Simulation summary

With r2SCAN shifted to the HSE06 gap, we obtain for MoNa4O2N2 (P-1, triclinic) an onset of direct absorption at 1 per μm of 3.67 eV, a computed onset above band gap of 0.18 eV, an onset of direct absorption at 10 per μm of 4.05 eV, a direct absorption at 589 nm of 0.00 per μm and an efficiency of an ideal solar cell 0.5 μm thick by direct absorption of 0.7 %.